DFT results

1. Pd3Pt2Si4 (#156): r2SCAN+rVV10 density of states within about 0.2 eV of the Fermi energy 0.376 states/eV per atom
2. BaO6RuSrTi (#216), +4.5% axial strain along [111] at fixed cross-section: MS-PBEl density of states within about 0.2 eV of the Fermi energy 0.234 states/eV per atom, spin polarisation of the electronic states near the Fermi level -99.92 %, maximum site-projected spin moment 1.392 μB
3. At2GeSc2 (#166), ε_biax = -2% in the (0001) plane: OFR2 density of states within about 0.2 eV of the Fermi energy 0.143 states/eV per atom
4. zirconium tin carbide (#194), with the lattice vectors of Zr2GeC: r2SCAN+SOC (remark: doubtful) density of states within about 0.2 eV of the Fermi energy 0.309 states/eV per atom
5. CGa2GeHf4 (#164), with the lattice vectors of Ti4Ga2GeC: rMS-RPBEl density of states within about 0.2 eV of the Fermi energy 0.482 states/eV per atom
6. BiIn2Se (#123): HSE06 density of states within about 0.2 eV of the Fermi energy 0.308 states/eV per atom, mean Fermi velocity ⟨vF⟩ 10.74 10⁵ m/s, Hill-averaged shear modulus GH 26.33 GPa, VRH-averaged elastic modulus E 67.68 GPa, C11 87.64 GPa, C12 48.53 GPa
7. Ti2AlC MAX phase (P63/mmc), +4.5% biaxial strain in the (10-10) plane: r2SCAN density of states within about 0.2 eV of the Fermi energy 0.344 states/eV per atom, energy difference ΔE with respect to the unstrained lattice 54.75 meV per atom, average in-plane normal stress (+ tensile, − compressive) 12.83 GPa
8. HfZrW2C4 (P2/m): r2SCAN+SOC density of states within about 0.2 eV of the Fermi energy 0.266 states/eV per atom
9. ReV (#11), under +1.5% shear between [010] and [100]: r2SCAN density of states within about 0.2 eV of the Fermi energy 0.530 states/eV per atom, mean Fermi velocity ⟨vF⟩ 5.548 10⁵ m/s, energy difference ΔE with respect to the unstrained lattice 1.521 meV per atom, shear stress 2.296 GPa
10. O3TiV (#221): PBEsol+U (remark: not the ground state) density of states within about 0.2 eV of the Fermi energy 0.235 states/eV per atom, spin polarisation of the electronic states near the Fermi level 99.27 %, maximum site-projected spin moment 1.623 μB
11. barium iron tantalate (#123): BLYP (remark: not the ground state) density of states within about 0.2 eV of the Fermi energy 0.224 states/eV per atom, spin polarisation of the electronic states near the Fermi level -63.70 %, maximum site-projected spin moment 3.593 μB
12. CrCu3 (Pmmn), -2% biaxial strain in the (001) plane: r2SCAN density of states within about 0.2 eV of the Fermi energy 0.449 states/eV per atom, maximum site-projected spin moment 3.590 μB